Computed values

La3Ni13B2 [P6/mmm], dilute solid solution of calcium; r2SCAN meta-GGA (remark: it replaces La; with a chemical potential of -1.03 eV for the replaced atom); solution energy relative to the elemental solute -0.96 eV
V3Au2 [I4/mmm], (103) surface, ending in half a plane of V over V and Au; r2SCAN meta-GGA; mean in-plane tensile surface stress 1.9 N/m
BaPbI4 [C2/m]; r2SCAN+rVV10; E_exf per unit area 9.5 meV Å⁻²; energy cost per atom of exfoliating a layer 64 meV per atom; exfoliation energy E_exf referenced to a more stable stacking sequence 9.9 meV Å⁻²
SnP2O3Cl8 [P-1], (001) surface, ending in half a plane of Cl over half a plane of Cl and P; r2SCAN+rVV10; outward shift δz of outer Cl atoms with respect to mid-slab 0.03 Å
AuPS4(110) surface [P-1], outermost layer S, subsurface S and S; r2SCAN+rVV10; mean in-plane tensile surface stress 0.0 N/m
GaAlSb2 [I-42d], Sb_i defect; r2SCAN+rVV10 with HSE06 band edges; charge-state transition level (+/0) referenced to the VBM 0.54 eV; charge-state transition level (+/0) under the CBM 0.88 eV; charge-state transition level (0/−) referenced to the VBM 0.58 eV; charge-state transition level (0/−) under the CBM 0.83 eV
LuGdO3 [Ia-3], chemically disordered alloy; r2SCAN meta-GGA; ΔH_mix 9.1 meV per atom; Ω (regular solution model) 0.091 eV per shared site; net spin magnetic moment per atom 0.00 μB per atom; density 8.53 g/cm3; excess volume over the linear Vegard interpolation between end members 0.0 %
Ba2MnScS5 [Cmc21], (010) surface, ending in S over S and Mn, from the bulk band edges; r2SCAN+rVV10; ionisation energy 5.33 eV
HgCdTe2(11-20) surface [P3m1], outermost layer HgCdTe2, subsurface HgCdTe2, from the bulk band edges; r2SCAN+rVV10; ionisation energy 5.16 eV
Ba2TeSe2 [I4/mmm], P_Se defect; r2SCAN+rVV10 with HSE06 band edges; zero-phonon line for electron capture in charge state 0 1.20 eV; lattice relaxation energy for electron capture by the 0 charge state 0.43 eV; average phonon energy ⟨ħω⟩ for electron trapping at a defect of charge 0 15 meV; Huang–Rhys factor S (lower bound, electron capture, q = 0) 27.9; classical barrier for nonradiative electron capture in the 0 charge state 0.35 eV; PL peak position for radiative electron capture by the 0 charge state 0.77 eV
Hg2ZnS3 [Cmc21], S vacancy, site 8b at 0.16 0.18 0.39; HSE06 hybrid DFT; charge-state transition level (2+/0) referenced to the VBM 0.98 eV; charge-state transition level (2+/0) under the CBM 0.28 eV
CaY2ZrO6 [R3], Ca_Y defect, site 3a at 0 0 0.72; r2SCAN with HSE06 band edges; no. of unpaired e⁻ (charge +1) 0.00; no. of unpaired e⁻ (charge 0) 1; no. of unpaired e⁻ (charge -1) 0.00